DFT results

Formula  Symmetry  Method  Result
VSBr  P21/m  r2SCAN+rVV10  minimum V–S interatomic distance 2.28 Å; minimum V–Br interatomic distance 2.64 Å
Ti5ON4  Immm  r2SCAN meta-GGA  reflectivity for light of wavelength 450 nm 55 %; reflectivity for light of wavelength 550 nm 74 %; reflectivity for light of wavelength 633 nm 83 %; reflectivity for light of wavelength 650 nm 84 %
BaSrGa  I4mm  r2SCAN+rVV10  d ln M/d ln V 1.97; bulk modulus of elasticity 17.9 GPa
Ta3W  Cm  r2SCAN meta-GGA  elastic shear modulus 67.7 GPa; Young's modulus 185 GPa; Poisson ratio 0.36; crystallographic density Dx 17.3 g/cm^3; bulk modulus of elasticity 226 GPa; Ranganathan–Ostoja-Starzewski anisotropy index 0.00